Simulation summary

At the r2SCAN+rVV10 level, a Sr3SiO5(110) [P4/ncc]/TaON(100) [P21/c] stack shows an ideal work of separation (W_sep) of 1.58 J/m2, a minimum atom–atom distance between film and substrate of 1.86 Å and an interface dipole potential of -3.42 eV.
At the r2SCAN+rVV10 with HSE06 band edges level, HfS3(001) [P21/m] on a CaMgC2O6(21-34) [R-3] substrate shows a VBO (film relative to the substrate) of 1.41 eV and a CBO (film relative to the substrate) of -3.85 eV.
At the r²SCAN level, an Al3Ga/a-HfSiO4 gate stack (remark: a learned potential made the glass) shows a metal work function after separation from the dielectric of 4.18 eV and an unrelaxed work of separation of 1.16 J/m2.
At the r2SCAN+rVV10 with HSE06 band edges level, HfSe3(001) [P21/m] on a CuInS2(110) [I-42d] substrate shows a VBO (film relative to the substrate) of -0.221 eV and a CBO (film relative to the substrate) of -0.583 eV.
According to r2SCAN+rVV10 with HSE06 band edges, WB(001) [I41/amd] on a SrZrO3(100) [Pm-3m] substrate (remark: this method failed a lab check: a barrier's change between two metals on one substrate) has a Schottky barrier height for electrons of 1.94 eV and a Schottky barrier height for holes of 2.91 eV.
At the r2SCAN+rVV10 level, I4/mmm Ba2ZrO4(110) on Pbca HfO2(010) shows an ideal work of separation (W_sep) of 2.09 J/m2, a minimum atom–atom distance between film and substrate of 2.00 Å and an interface dipole potential of -1.59 eV.
According to r2SCAN+rVV10 with HSE06 band edges, SiO2(10-10) [P3221] on a BiVO4(010) [C2/c] substrate has a VBO (film relative to the substrate) of -1.48 eV and a CBO (film relative to the substrate) of 3.24 eV.
At the r2SCAN+rVV10 with HSE06 band edges level, InGaAs2(112) [P-4m2] [zincblende (110)] on a BaSrTi2O6(100) [I4mm] [perovskite (110)] substrate shows a VBO (film relative to the substrate) of 3.12 eV and a CBO (film relative to the substrate) of 0.370 eV.
At the r2SCAN+rVV10 level, Imm2 Cu2SnTe3(010) on Pnna GeAsSe(001) shows a minimum atom–atom distance between film and substrate of 3.38 Å and an interface dipole potential of 0.0401 eV.
At the HSE06 with r2SCAN's spin-orbit shift level, monolayer MgI2 stacked on monolayer PtSeS shows a computed bandgap of the bottom layer of 2.11 eV and a computed bandgap of the top layer of 4.25 eV.
According to r2SCAN+rVV10, a SrZn2As2(0001) [P-3m1]/InP(111)A [F-43m] stack, coincidence cell 2 has an ideal work of separation (W_sep) of 1.02 J/m2, a minimum atom–atom distance between film and substrate of 2.53 Å and an interface dipole potential of 0.502 eV.
According to r2SCAN+rVV10 with HSE06 band edges, Ca3WO6(010) [P21/c] on a K2Se(110) [Fm-3m] substrate has a VBO (film relative to the substrate) of -0.827 eV and a CBO (film relative to the substrate) of 0.832 eV.